Simulation summary

| crystal | case | functional | remark | ¹¹⁵In C_Q [MHz] |
|---|---|---|---|---|
| a-InGaZnO4 obtained at a quenching rate of 270 K ps⁻¹ | In atom (bonded to 5 O at 2.06 to 2.24 Å), defect-free quenched configuration #8 | LAK on r2SCAN geometries | such values missed their lab check, which had only other elements; a learned potential made the glass; the sign means little, as η is near 1 | 95 |